At the LDA level, SiGeN2O (P21, monoclinic) (remark: doubtful: it includes the strain energy of another functional's geometry) shows an energy of mixing from Si2N2O and Ge2N2O in the Cmc21 structure of 3.659 meV/atom.

At the PBE+D3(BJ) level, Si3GeN4O2 (P1) (remark: doubtful: it includes the strain energy of another functional's geometry) shows an energy of mixing from Si2N2O and Ge2N2O in the Cmc21 structure of 2.100 meV/atom.